r2SCAN+rVV10 gives one Kr atom in organosilicate glass (SiCOH) with one methyl group to each Si (modelled as Si22C22O33H66) (at one cell's bottleneck, centred 1.63 Å from the nearest atom of the undisturbed glass, closest contact Kr to H 2.71 Å) (remark: the glass is a bond-switching model) a jump length across the barrier of 5.9 Å, a maximum host-atom displacement between the endpoints of the migration step of 0.9 Å, a saddle-point energy of that single hop relative to its higher-energy endpoint (lower-precision settings) of 0.33 eV and a barrier height of that single hop above the lower of its two minima, at coarser numerical settings of 0.40 eV.
r2SCAN+rVV10 gives one HF molecule in amorphous SiO_x (x = 1.5) in a supercell of composition Si44O66 (at one cell's bottleneck, in a ring of 7 Si and 5 O atoms, centred 2.05 Å from the nearest atom of the undisturbed glass, closest contact H to O 1.43 Å) (remark: the glass is a bond-switching model) a jump length across the barrier of 4.9 Å, a maximum host-atom displacement between the endpoints of the migration step of 0.1 Å, a saddle-point energy of that single hop relative to its higher-energy endpoint (lower-precision settings) of 0.65 eV and a barrier height of that single hop above the lower of its two minima, at coarser numerical settings of 0.71 eV.
r2SCAN+rVV10 predicts that one Ar atom in amorphous SnO2 (at one cell's bottleneck, in a ring of 5 Sn and 5 O atoms, centred 1.59 Å from the nearest atom of the undisturbed glass, closest contact Ar to O 2.43 Å) (remark: a learned potential made the glass; bonds of the glass change; a lower path may be missing) has a jump length across the barrier of 5.6 Å, a maximum host-atom displacement between the endpoints of the migration step of 1.2 Å, a saddle-point energy of that single hop relative to its higher-energy endpoint (lower-precision settings) of 2.26 eV and a barrier height of that single hop above the lower of its two minima, at coarser numerical settings of 3.20 eV.
r2SCAN+rVV10 gives one H2 molecule in vitreous Sc2O3 (at one cell's bottleneck, in a ring of 3 Sc and 3 O atoms, centred 1.8 Å from the nearest atom of the undisturbed glass, closest contact H to Sc 1.94 Å) (remark: a learned potential made the glass; for the intact gas, which may also react with the glass) a jump length across the barrier of 3.6 Å, a maximum host-atom displacement between the endpoints of the migration step of 0.8 Å, a saddle-point energy of that single hop relative to its higher-energy endpoint (lower-precision settings) of 1.12 eV and a barrier height of that single hop above the lower of its two minima, at coarser numerical settings of 1.23 eV.
r2SCAN+rVV10 predicts that one Ne atom in vitreous LaAlO3 (at one cell's bottleneck, in a ring of 1 Al, 3 La and 4 O atoms, centred 1.68 Å from the nearest atom of the undisturbed glass, closest contact Ne to O 2.40 Å) (remark: a learned potential made the glass; bonds of the glass change) has a jump length across the barrier of 4.4 Å, a maximum host-atom displacement between the endpoints of the migration step of 0.2 Å, a saddle-point energy of that single hop relative to its higher-energy endpoint (lower-precision settings) of 0.91 eV and a barrier height of that single hop above the lower of its two minima, at coarser numerical settings of 1.17 eV.